Simulation summary

LAK on r²SCAN geometries gives a Zn atom (bonded to 4 O; 2.07 Å from the defect) at an O vacancy (charge 0; the missing O was bonded to 4 Zn; nearest metals Zn at 1.6 Å, Zn at 1.6 Å, Zn at 1.7 Å, Zn at 2.1 Å and Ga at 3.5 Å) in amorphous In-Ga-Zn-O (In:Ga:Zn = 5:1:6) (remark: such values missed their lab check; a learned potential made the glass) a ⁶⁷Zn quadrupole coupling constant (C_Q) of 32.2 MHz.
LAK on r²SCAN geometries gives a Zn atom (bonded to 4 O; 3.09 Å from the defect) at an O vacancy holding one H (charge -1; as H on metal; the missing O was bonded to 4 Zn; nearest metals Zn at 1.6 Å, Zn at 1.8 Å, Zn at 2.1 Å, Zn at 2.3 Å and Zn at 3.1 Å) in amorphous Ga-Zn-O with Ga:Zn = 1:5 (remark: such values missed their lab check; a learned potential made the glass; it may ionize in a larger cell; metals trap two of the electrons, and in HSE06 such forms are almost never as stable as charge +1) a ⁶⁷Zn quadrupole coupling constant (C_Q) of -20.0 MHz.
LAK on r²SCAN geometries gives a Zn atom (bonded to 4 O; 3.47 Å from the defect) (the lower in coupling of 2 such) at an O vacancy holding one H (charge -1; as H on metal; the missing O was bonded to 2 Ga and 1 Zn; nearest metals Ga at 1.2 Å, Ga at 1.8 Å, Zn at 2.1 Å, Ga at 3.4 Å and Ga at 3.7 Å) in amorphous Ga-Zn oxide (Ga:Zn = 1:1) (remark: such values missed their lab check; a learned potential made the glass; metals trap two of the electrons; the sign means little, as η is near 1) a ⁶⁷Zn quadrupole coupling constant (C_Q) of 19.3 MHz.
r²SCAN with semicore states predicts that a Zn atom (bonded to 4 O at 1.92 to 1.99 Å) (the higher in coupling of 2 such) in amorphous In-Zn-O with In:Zn = 1:3 (quenched, defect-free, sample ID 6) (remark: such values missed their lab check; a learned potential made the glass) has a ⁶⁷Zn quadrupole coupling constant (C_Q) of 19.4 MHz.
HSE06 on r²SCAN geometries predicts that a Zn atom (bonded to 5 O; to 4 O without the defect; 3.69 Å from the defect) at an O vacancy (charge 0; the missing O was bonded to 1 In, 2 Ga and 1 Zn; nearest metals In at 1.6 Å, Ga at 2.0 Å, Zn at 2.1 Å, Ga at 2.2 Å and Zn at 3.6 Å) in amorphous In-Ga-Zn-O (In:Ga:Zn = 1:3:2) (remark: such values missed their lab check; a learned potential made the glass) has a ⁶⁷Zn quadrupole coupling constant (C_Q) of -14.7 MHz.
LAK on r²SCAN geometries predicts that a Zn atom (bonded to 5 O; 3.29 Å from the defect) at an O vacancy holding one H (charge +1; as H on metal; the missing O was bonded to 2 In and 2 Zn; nearest metals Zn at 1.9 Å, Zn at 2.0 Å, In at 2.2 Å, In at 2.4 Å and Ga at 3.3 Å) in amorphous In-Ga-Zn-O (In:Ga:Zn = 5:1:3) (remark: such values missed their lab check; a learned potential made the glass) has a ⁶⁷Zn quadrupole coupling constant (C_Q) of -17.6 MHz.
HSE06 on r²SCAN geometries predicts that a Zn atom (bonded to 4 O; 2.55 Å from the defect) at interstitial H (charge +1; as a hydroxyl; nearest metals Zn at 2.3 Å, Zn at 2.4 Å, Ga at 2.5 Å, Zn at 2.5 Å and Zn at 2.5 Å) in amorphous Ga-Zn-O with Ga:Zn = 1:2 (remark: such values missed their lab check; a learned potential made the glass; the sign means little, as η is near 1) has a ⁶⁷Zn quadrupole coupling constant (C_Q) of 15.8 MHz.
LAK on r²SCAN geometries gives a Zn atom (bonded to 4 O; 3.55 Å from the defect) at an O vacancy holding one H (charge +1; as H on metal; the missing O was bonded to 3 In; nearest metals In at 2.1 Å, In at 2.2 Å, In at 2.6 Å, Ga at 2.7 Å and Ga at 3.2 Å) in amorphous In-Ga-Zn-O (In:Ga:Zn = 2:1:3) (remark: such values missed their lab check; a learned potential made the glass) a ⁶⁷Zn quadrupole coupling constant (C_Q) of 27.4 MHz.
LAK on r²SCAN geometries gives a Zn atom (neighbours O at 1.87, 2.00, 2.04 and 2.15 Å; nearest metal In at 3.11 Å; 2.43 Å from the defect) at interstitial H (charge +1; as a hydroxyl; nearest metals Zn at 2.4 Å, Zn at 2.5 Å, In at 2.6 Å, Ga at 2.6 Å and Ga at 2.8 Å) in amorphous In-Ga-Zn-O (In:Ga:Zn = 4:1:1) (remark: such values missed their lab check; a learned potential made the glass) a ⁶⁷Zn quadrupole coupling constant (C_Q) of -28.8 MHz and an asymmetry parameter of the nuclear quadrupole interaction of 0.36.
LAK on r²SCAN geometries predicts that a Zn atom (neighbours O at 1.88, 2.05, 2.07 and 2.41 Å; H at 1.80 Å; nearest metal In at 2.83 Å; 1.8 Å from the defect) at an O vacancy holding one H (charge -1; as H on metal; the missing O was bonded to 1 Ga and 2 Zn; nearest metals Zn at 1.6 Å, Ga at 1.6 Å, Zn at 2.6 Å, Zn at 2.7 Å and Zn at 3.4 Å) in amorphous In-Ga-Zn-O (In:Ga:Zn = 2:1:1) (remark: such values missed their lab check; a learned potential made the glass; it may ionize in a larger cell; metals trap two of the electrons, and in HSE06 such forms are almost never as stable as charge +1) has a ⁶⁷Zn quadrupole coupling constant (C_Q) of 32.6 MHz and an asymmetry parameter of the nuclear quadrupole interaction of 0.44.
LAK on r²SCAN geometries predicts that a Zn atom (bonded to 3 O; to 4 O without the defect; 1.70 Å from the defect) at an O vacancy holding one H (charge -1; as H on metal; the missing O was bonded to 1 In and 2 Zn; nearest metals Zn at 1.7 Å, In at 1.9 Å, Zn at 2.0 Å, Zn at 3.1 Å and Zn at 3.4 Å) in amorphous In-Zn-O with In:Zn = 1:1 (remark: such values missed their lab check; a learned potential made the glass; it may ionize in a larger cell; metals trap two of the electrons, and in HSE06 such forms are almost never as stable as charge +1) has a ⁶⁷Zn quadrupole coupling constant (C_Q) of 20.5 MHz.
LAK on r²SCAN geometries gives a Zn atom (bonded to 4 O; 2.42 Å from the defect) at an O vacancy with one H 2.7 Å away (charge -1; as H on metal; the missing O was bonded to 2 In and 1 Ga; the metals nearest to the vacant site are In at 1.5 Å, Ga at 1.7 Å, In at 2.9 Å, Zn at 3.2 Å and In at 3.3 Å) in amorphous In-Ga-Zn-O (In:Ga:Zn = 3:1:1) (remark: such values missed their lab check; a learned potential made the glass; metals trap two of the electrons, and in HSE06 such forms are almost never as stable as charge +1; includes a lasting rearrangement of the glass; the sign means little, as η is near 1) a ⁶⁷Zn quadrupole coupling constant (C_Q) of 18.2 MHz.